Calculated properties

MS1 gives a (010)-oriented surface of BiNbO4 [C2/c] (t_film = 5.6 Å) an ionization energy of 7.73 eV. GGA-PBEsol gives a (110)-oriented surface of CrGaIrRu [F-43m] (t_film = 8.4 Å) (remark: not the ground state) an average distance from each atom to its closest neighbor of 2.505 angstrom, a slab thickness d between the centres of the outermost atoms of 6.878 angstrom and a shortest nearest-neighbor distance of 2.416 angstrom. r²SCAN gives Pt3Sn2 [Pnma] a formation energy per atom of -0.44 eV/atom. HSE predicts that a neutral zinc vacancy (V_Zn) (site 2 of 3) in CdMg2Te6Zn3 [P1] (24-atom simulation cell) has a calculated largest spacing between adjacent energy levels near the Fermi level of 1.713 eV, a calculated energy separation between the highest filled and lowest empty states of 0.000 eV, a total magnetization of the cell of 2 Bohr magnetons and a largest atomic spin magnetic moment of 0.326 Bohr magnetons. MACE-MPA-0 (machine-learned potential) gives a neutral Se vacancy (site 1 of 4) in MgCd7Se4Te4 [P3m1] (48-atom cell, from the pure elements) a defect formation enthalpy ΔH_f of 2.67 eV. WC gives GaMgPd [P-62m] (remark: doubtful: it includes the strain energy of another functional's geometry) a formation energy per atom of -0.59 eV/atom. DD-r2SCANH gives ZrRhAs [F-43m] a calculated VBM–CBM gap of 1.74 eV. SCAN+rVV10 gives a neutral O vacancy (site 3 of 6) in MgCd3Zn2O6 [Pm] (24-atom cell, from the pure elements) (remark: doubtful: it includes the strain energy of another functional's geometry) a defect formation enthalpy ΔH_f of 2.91 eV. r²SCAN predicts that Sr substituting for Ba in BaTaSe3 [P63/mmc] (1 in 6) has a ΔE_sub of 0.57 eV. SOGGA11 gives tantalum incorporated on the zirconium sublattice (Ta_Zr) (8-fold site) in Pb3TeZr5 [P63/mcm] (1-in-20 replacement) (remark: doubtful: it includes the strain energy of another functional's geometry) a ΔE_sub of 1.50 eV. MS-B86bl gives a (110)-oriented surface of RhTa5 [P4/mmm] (t_film = 9.2 Å) an electronic density of states near the Fermi level (within about 0.2 eV) of 1.004 states/eV per atom. TM predicts that antimony incorporated on the phosphorus sublattice (Sb_P) (3-fold site) in Ca3Cu2P4Zn2 [P-3m1] (1-in-12 replacement) (remark: doubtful: it includes the strain energy of another functional's geometry) has a ΔE_sub of 0.97 eV. BLYP predicts that Ta5W3 [Im-3m] has a volume of 17.9 A^3/atom. GGA-PBEsol predicts that CdLa3Mg2 [Amm2] has an electronic density of states near the Fermi level (within about 0.4 eV) of 0.981 states/eV per atom. HISS predicts that a film, in (100) orientation, of Fe4Ni5Pd4 (around 9 Å in thickness, indices relative to the ordered structure's axes, outermost Fe exchanged for Pt) has a magnetic moment of 1.21 Bohr magnetons per atom. r²SCAN gives Y3WHf3N8 [R-3m] an electronic density of states near the Fermi level (within about 0.4 eV) of 0.297 states/eV per atom. HSE12 gives Cl2Se2Th [C2/m] (remark: doubtful) a harmonic average of the effective mass of holes over crystal directions of 1.092 m_e. HSE predicts that NiPS [Pca21] (remark: doubtful: it includes the strain energy of another functional's geometry) has a formation energy per atom of -0.37 eV/atom. r²SCAN gives Pb6Te3Se2S [Pmm2] (remark: doubtful: the cell and its end members may not have kept one structure) an E_mix (ref. Pb2TeSe and Pb2TeS, both Pmmm) of 2.339 meV/atom. r²SCAN predicts that bismuth incorporated on the antimony sublattice (Bi_Sb) (4-fold site) in Ba2Cu4GeSb3 [C222] (1-in-9 replacement) has a ΔE_sub of 0.43 eV. r2SCAN+D3(BJ) gives a nanosheet of ClCuSeTe [P21/c] (thickness 1 layer) an ionization energy of 5.40 eV. SevenNet-0 (machine-learned potential) gives In2NbO8Ta [P2] a volume of 12.6 A^3/atom. HSE gives pyrite-type As2Pd a calculated VBM–CBM gap of 0.00 eV. r2SCAN+SOC predicts that BiNbZr6 [Amm2] has a volume of 22.6 A^3/atom.